IrPt3Zn4 [P4/mmm]
functional: r²SCAN
ħω_p (intraband, unscreened): 6.78 eV
minimum principal-axis bare plasma energy ħω_p,min: 6.71 eV
lowest plasmon frequency: 16.79 eV
plasmonic quality factor −ε_1/ε_2 at 633 nm: 0.53
opaque-surface solar absorptance α_sol: 33 %
luminous transmittance T_lum for a 10 nm thin film: 32 %